{"formula": "V_Si near the SiO2/Si0.75Ge0.25(001) interface (Si0.75Ge0.25 pseudomorphic to Si)", "case": "d_int = 0.6 Å in Si0.75Ge0.25 (interface #2), 1NN shell: 2 O, 2 Si", "xc": "HSE06 hybrid DFT", "remark": "one site in one model; shallow levels aren't counted; includes a wider rearrangement of the stack", "thermodynamically stable charge state for all Fermi levels in the Si0.75Ge0.25 gap [e]": 0.00}
{"formula": "Si vacancy near the interface of HfO2/SiO2 on Si0.75Ge0.25(001) strained to Si", "case": "7.3 Å into the Si0.75Ge0.25 from interface 1, the upper (001) face of Si0.75Ge0.25 against SiO2, at a site bonded to 2 Ge + 2 Si", "xc": "r2SCAN meta-GGA", "remark": "one site in one model; shallow levels aren't counted; a charge may be bound only by the small cell", "thermodynamically stable charge state for all Fermi levels in the Si0.75Ge0.25 gap [e]": -4}